Calculated properties

PBEsol ΔSCF on r²SCAN+rVV10 geometries run on hydroxylated monoclinic ZrO2(-111), with 4.5 bridging OH per nm², surface O atom (bonded to H and Zr, and to Si of the adsorbate; 0.6 Å above the adsorbate-free surface's top heavy atom) beside intact adsorbed SiH4, coverage 0.75 per nm² (remark: its lab check passed, but had no case like this; a bond of the surface opens) finished: core-level O 1s binding energy (from the vacuum level of the adsorbate-free surface, calibrated to one measured line) = 536.91 eV, core-level O 1s binding-energy shift (relative to the substrate's own line) = 2.08 eV
rev-vdW-DF2 run on N(CH3)3* dissociating to CH3N(CH2)CH3* + H* on Al/Cu-terminated θ-CuAl2(101) finished: C-H distance in the transition state (breaking bond) = 1.67 Å, magnitude of the transition state's imaginary frequency (rigid slab) = 1119 cm-1, net Bader charge on the adsorbate in the transition state = -0.50 e, zero-point correction to the forward barrier = -0.18 eV
r²SCAN+rVV10 run on wurtzite-structure AlN with 33.3% of its cation sites occupied by Y, uniform switching path through layered-hexagonal, (0001) film, ε_biax = +3%, one quasirandom Al32Y16N48 cell (remark: this method missed its lab check; real films switch at far lower fields) finished: intrinsic coercive field from the path's steepest slope (forward) = 19.8 MV/cm, intrinsic coercive field from the path's steepest slope (backward) = 20.2 MV/cm
PBEsol ΔSCF on r²SCAN+rVV10 geometries run on hydroxylated wurtzite ZnO(10-10) with 3.0 on-top OH, 3.0 μ-OH and 3.0 H2O per square nanometre, surface O atom (bonded to H and Zn, and to Ga of the adsorbate; accepting an H bond from O; 0.1 Å above the adsorbate-free surface's top heavy atom) beside the adsorbed product of the step O-H* + GaMe3 → O-GaMe2* + CH4, 0.75 nm⁻² coverage (remark: its lab check passed, but had no case like this; the product may have lower forms) finished: core-level O 1s binding energy (from the vacuum level of the adsorbate-free surface, calibrated to one measured line) = 536.77 eV, core-level O 1s binding-energy shift (relative to the substrate's own line) = 1.72 eV
HSE06 ΔSCF on r²SCAN geometries run on InP, oxygen–oxygen defect pair (O_P–O_P), charge 0, atom: O with 4 In at 2.20 to 2.70 Å, part of the defect (remark: such values missed their lab check; one k-point can split like atoms by about 0.3 eV) finished: core-level O 1s binding-energy shift (relative to O on P's site at charge +1) = -0.85 eV
r²SCAN with HSE06 band edges run on rhombohedral perovskite LaAlO3, nitrogen in an interstitial position (N_i) (remark: a lower state may be missing; r2SCAN misplaces the host's 4f levels; the host's gap may be too narrow) finished: transition level above valence band (+3/+2) = 0.84 eV, transition level below conduction band (+3/+2) = 4.47 eV, transition level above valence band (0/-1) = 2.65 eV, transition level below conduction band (0/-1) = 2.67 eV
r²SCAN+rVV10//rev-vdW-DF2 run on elementary step O2* → 2O* on Rh(211) in the presence of 2.8 CH2CHCH2* per nm², 1.07 nm² surface supercell (remark: the same calculation in rev-vdW-DF2 missed its lab check on clean surfaces' barriers; any barrier to entering the layer is left out; the slab's lower magnetic state isn't used) finished: energy of the transition state relative to the gas-phase reactant = -1.50 eV
r²SCAN+rVV10 run on a single Ru adatom at a B step (with a triangular microfacet) of Mg(0001) (remark: this method missed its lab check on barriers; the search for paths was incomplete; the adatom is metastable, as it's lower once it enters or rearranges the surface; it may sink or react before it hops; a saddle lies slightly off the traced path; functionals disagree on its spin) finished: hopping barrier on the upper terrace = 0.111 eV, hopping barrier along the step's foot = 0.174 eV, Ehrlich-Schwoebel barrier by a hop (descent saddle less terrace saddle) = 0.710 eV, barrier for descending the step by exchange, from its upper edge = 0.033 eV, Ehrlich-Schwoebel barrier by exchange (descent saddle less terrace saddle) = -0.078 eV
DFT-HSE06 run on hydrogen interstitial near the interface between orthorhombic Hf0.5Zr0.5O2(100) and amorphous Al2O3, 3.6 Å into the amorphous Al2O3 from interface 1, bonded to 1 O at charge +1, bonded to 2 Al at charge -1, Fermi level at the VBM of orthorhombic Hf0.5Zr0.5O2, against H2 molecules (remark: one site in one model; not checked against measurements) finished: formation energy (charge 0) = 2.53 eV, formation energy (charge -1) = 4.98 eV
PBEsol ΔSCF on r²SCAN+rVV10 geometries run on hydroxylated β-Ga2O3(010), with 5.8 terminal OH and 5.8 bridging OH per nm², surface Ga atom (bonded to 4 O, and to O of the adsorbate; 1.9 Å below the adsorbate-free surface's top heavy atom) beside the adsorbed product of the step OH* + MeSO3H → O3SMe* + H2O, coverage 0.73 per nm² (remark: its lab check passed, but had no case like this; the product may have lower forms) finished: core-level Ga 2p3/2 binding-energy shift (relative to the substrate's own line) = 0.50 eV
DD-PBE0 on HSE06 geometries run on wurtzite AlN [P63mc], Mg on Al's site next to Mg on Al's site, charge 0, spin 1, about Cs symmetry, nucleus: Al with 4 N at 1.87 to 1.91 Å, 4.43 Å from the atom with the most spin, mean of 2 alike finished: quadrupole coupling eQVzz/h of ²⁷Al = 5.49 MHz, net spin on the atom (in its Voronoi cell) = -0.004 electrons
RPBE//rev-vdW-DF2 run on the reaction cyclo[C(CH2CH2)CHCHCHCH]* → cyclo[C(CH2CH)CHCHCHCH]* + H* on Ir(100) finished: activation barrier from the adsorbed reactant = 0.21 eV
LAK on r²SCAN geometries run on a-InGaO (In:Ga = 1:5), O atom (bonded to 3 Ga; 2.13 Å from the defect) at an O vacancy with two H 4.0 and 5.8 Å away (charge +2; as one H on metal and a hydroxyl; the missing O was bonded to 3 Ga; the metals nearest to the vacant site are Ga at 2.1 Å, Ga at 2.2 Å, Ga at 2.6 Å, Ga at 2.8 Å and Ga at 3.0 Å) (remark: such values missed their lab check; a learned potential made the glass; includes a lasting rearrangement of the glass) finished: quadrupole coupling C_Q of ¹⁷O = 3.52 MHz
DFT-r2SCAN run on amorphous In-Ga-Zn oxide (In:Ga:Zn = 10:1:1), In atom (bonded to 6 O; 3.41 Å from the defect) at interstitial H (charge -1; as H on metal; nearest metals Zn at 1.8 Å, In at 1.9 Å, In at 2.9 Å, In at 3.3 Å and In at 3.4 Å) (remark: not checked against measurements; a learned potential made the glass; the structure isn't a minimum in HSE06; usually not the lowest form at this charge; without the cell's charged background, about 0.2 eV higher per unit of positive charge; with the core hole its sign may differ) finished: initial-state In 1s binding-energy shift (relative to its element's mean in the defect-free film) = 0.19 eV, initial-state In 1s binding-energy shift (relative to the same atom without the defect) = 0.04 eV
PBEsol ΔSCF on r²SCAN+rVV10 geometries run on clean (100)-oriented TiN surface, S atom (in FS; bonded to F, and to 2 Ti of the surface) of reacted SF4 (split into FS (on Ti) and 3 × F (on Ti)), 0.86 nm⁻² coverage (remark: its lab check passed, but had no case like this; other products may be lower) finished: core-level S 2p3/2 binding energy (from the Fermi level, calibrated to one measured line) = 162.73 eV
r²SCAN on HSE06 geometries run on monoclinic HfO2, substitutional osmium impurity at the hafnium site (Os_Hf), charge +1, spin 3/2, about C1 symmetry, nucleus: O with 3 Hf at 2.06 to 2.13 Å, 2.77 Å from the atom with the most spin (remark: in a test radical the isotropic part was over 25% off the all-electron value) finished: isotropic ¹⁷O hyperfine coupling a = -4.91 MHz, axial ¹⁷O hyperfine coupling b (A∥ = a + 2b) = -2.08 MHz
PBEsol on HSE06+D3(BJ) geometries run on a-HfO2 on monolayer WS2, O dangling bond (backed by one Hf) with F in place of the O (charge 0; 1.5 Å into the amorphous HfO2 from the interface; nearest its centre are F at 0.0 Å, Hf at 1.9 Å and O at 2.9 Å) in a stack (remark: atoms' shifts narrowly missed their lab check; one small model of the interface) finished: initial-state S 2p binding-energy shift caused by the defect (one atom 3.2 Å from the defect's centre) = 0.01 eV, initial-state O 1s binding-energy shift caused by the defect (one atom 3.5 Å from the defect's centre) = 0.02 eV, initial-state Hf 4f binding-energy shift caused by the defect (one atom 3.6 Å from the defect's centre) = -0.09 eV, initial-state S 2p binding-energy shift caused by the defect (mean over 2 atoms 3.8 Å from the defect's centre) = -0.01 eV, initial-state Hf 4f binding-energy shift caused by the defect (one atom 3.9 Å from the defect's centre) = -0.11 eV, initial-state Hf 4f binding-energy shift caused by the defect (one atom 4.0 Å from the defect's centre) = 0.01 eV
rev-vdW-DF2 run on pseudomorphic Re film on the bare cubic TaN(100) surface (remark: the same calculation in r2SCAN+rVV10 missed its lab check on wetting; includes a change of the substrate itself; a soft, vacancy-free slab, unlike the real crystal) finished: energy per atom to add monolayer 3 from the unstrained bulk metal = 0.28 eV
PW6B95-D3(BJ)//ωB97X-D3(BJ) run on gas-phase oxidative addition IrCp + CH4 → IrH(CH3)Cp (remark: the same calculation in ωB97M-V missed its lab check on activation energies; DFT didn't confirm the whole path; strong spin-orbit coupling is left out) finished: transition-state enthalpy at 298 K (relative to the separated reactants, singlet path, step 2 of 2) = -43.5 kJ/mol
DFT-r2SCAN run on amorphous phase of In-Ga-Zn-O with 2:1:3 cation stoichiometry, In atom (bonded to 6 O; 3.95 Å from the defect) at interstitial H (charge -1; as a hydroxyl; nearest metals Zn at 2.6 Å, Zn at 2.6 Å, In at 2.6 Å, In at 2.8 Å and In at 2.8 Å) (remark: such values missed their lab check, which had only other elements; a learned potential made the glass; it may ionize in a larger cell; metals trap two of the electrons, and in HSE06 such forms are almost never as stable as charge +1; includes a lasting rearrangement of the glass) finished: quadrupole coupling C_Q of ¹¹⁵In = 195 MHz, field-gradient asymmetry η = 0.48
RPBE//rev-vdW-DF2 run on bond-breaking step SiI2CH3* → CH3* + SiI2* on C54-TiSi2(131) (a < b < c) terminated in Si/Ti (remark: not checked against measurements) finished: reaction energy (each species adsorbed separately) = 0.65 eV
DFT-r2SCAN run on P42/nmc-phase HfO2 with 3.12% Ca cation substitution, charge-compensated by vacancies on 1.56% of O sites, plus uncompensated vacancies on another 3.12% of O sites, zero stress, one Hf31CaO61 special quasirandom structure (SQS) (remark: the same calculation in r2SCAN+rVV10 missed its lab check; the tetragonal cell is distorted, and is tetragonal only on average) finished: energy relative to the polar Pca21 phase = 48.6 meV per formula unit
rev-vdW-DF2 run on 5-atom Zn cluster on a free-standing MoS2 monolayer with 1/16 of the top-layer S atoms removed, lowest-lying isomer found, unreacted with the support (remark: the same calculation in r2SCAN+rVV10 missed its lab check; each separated part has a vacancy of its own; a cluster changed between flat and heaped in this method; the flat form isn't level) finished: binding energy per atom against isolated adatoms (positive if bound) = 0.07 eV, energy to detach one atom as an isolated adatom = 0.14 eV, energy to split into adsorbed clusters of 3 and 2 atoms = -0.21 eV
HSE06 ΔSCF run on amorphous HfO2 on amorphous InGa3Zn2O8, Ga atom (bonded to 4 O at 1.84 to 1.87 Å; 2.4 Å from the defect's centre; 2.3 Å into the amorphous InGa3Zn2O8 from the interface) at an O vacancy with added H (charge +3; 4.2 Å into the amorphous InGa3Zn2O8 from the interface) in a stack (remark: atoms' shifts narrowly missed their lab check; one small model of the interface; includes a wider rearrangement of the stack; atoms move off their sites; the passivant doesn't stay bonded at the defect) finished: core-level Ga 2p binding-energy shift (relative to the mean line inside the amorphous InGa3Zn2O8 without the defect) = 1.10 eV
LAK on r²SCAN geometries run on Nb-doped ZnO (P63mc, 1.39% of Zn sites substituted, 5.9×10²⁰ cm⁻³), neutral dopant superlattice, lattice fixed at the undoped r2SCAN value, Cs site, without SOC (remark: the same calculation in HSE06 missed its lab check; another form is close in energy, and other methods may prefer it) finished: calculated change in the band gap on doping (between the host-like band edges) = -0.005 eV
B3LYP-D4/C-PCM run on OH⁻ attack on a MoO2(OH)-OMoO2OH cluster representing MoO3 with Mo–O bond rupture in aqueous medium, no additional explicit H2O molecules, 1 mol/L etchant, hydrolytic route (remark: this method missed its lab check; the metal has fewer neighbors than in many solids, so may react far more easily than its film; the metal may hold too few waters; with so few waters the barrier may be far off; ωB97M-V's barriers on metals are below measured ones; forms with a further bridge, which can be much lower, were left out) finished: Gibbs energy rise at 25 °C (between the two points that set ωB97M-V's barrier) = 34.1 kJ/mol
r²SCAN-D4/SMD//B3LYP-D4 run on H2O2-induced Ge–Si bond oxidation with F⁻ participation in aqueous medium for a cluster mimicking SiGe (GeH2(OH)-SiH3), nonconcerted oxidation, 3 additional explicit H₂O, 1 M preformed etchant complex (remark: this method missed its lab check; ωB97M-V's barriers for Ge and SiGe are far above those from measured etch rates) finished: Gibbs energy barrier at 25 °C (largest rise from the reactants or any minimum reached first) = 57.9 kJ/mol, log10 of the Eyring rate per bond in s⁻¹ (25 °C, 1 mol/L of preassociated etchant) = 2.6
DFT-r2SCAN run on Si, fluorine–oxygen defect pair (F_i–O_i), total magnetization (μB): 1 for q = 0, 0 for q = -1, metastable minimum for q = 0 (remark: one charge is never the lowest (negative U); from an extrapolated curve; such barriers missed their lab check, and real ones can be far lower) finished: classical capture barrier from the configuration-coordinate curves (hole capture at charge -1) = 0.02 eV
transition-state theory on rev-vdW-DF2//r²SCAN+rVV10 run on bare monoclinic WO3(001), etch step *OH + *OH → *O + H2O(g) (H2O forming from OH and a neighbouring OH; once the site has reacted with 2 HF), 1.08 nm² cell (remark: not checked against measurements; the initial surface may have a lower form; the products lie above the transition state) finished: log10 of the rate constant of crossing the barrier in s⁻¹ (25 °C) = 0.8, log10 of the rate constant of crossing the barrier in s⁻¹ (250 °C) = 6.1, log10 of the rate constant of crossing the barrier in s⁻¹ (600 °C) = 8.9
CCSD(T)//ωB97X-D3(BJ) run on gas-phase dissociative electron attachment e⁻ + Te(NEtMe)2 → Te(NEtMe) + NEtMe⁻ (remark: not checked against measurements) finished: thermochemical threshold energy at 0 K = 1.20 eV
DFT-r2SCAN run on perfect face-centred cubic Cu, mode I loading normal to (513) at 0 K, fixed cross-section, no shear, slip suppressed by the minimum cell size, tension positive finished: normal stress (at 0% strain) = 0.0 GPa, normal stress (at 3% strain) = 6.1 GPa, normal stress (at 6% strain) = 11.0 GPa, normal stress (at 9% strain) = 14.9 GPa, normal stress (at 12% strain) = 17.7 GPa, normal stress (at 15% strain) = 19.4 GPa
DFT-r2SCAN run on Zn_Al defect near the interface between amorphous Al2O3 and the amorphous InGaZnO4 beneath it, a-InGaZnO4 side, 0.0 Å from interface 1, site with 5 O nearest neighbors (remark: one site in one model; a metastable level in HSE06; the glass itself may hold the carrier; involves a charge at which the stack's own anions bond to each other; the same calculation in HSE06 missed its lab check) finished: transition level above valence band of amorphous InGaZnO4 (+1/0) = 0.52 eV